P6/mmm MgB2(0001) on P42/mnm MnF2(100) by r2SCAN+rVV10 (remark: this method failed a lab check: work of separation) → work of separation W_sep 1.39 J/m²
GaSb(110) [F4̄3m] grown on AlP(110) [F4̄3m] by r2SCAN+rVV10 → work of separation W_sep 0.81 J/m², shortest interatomic distance across the interface 2.40 Å, dipole-induced potential shift at the interface -0.31 eV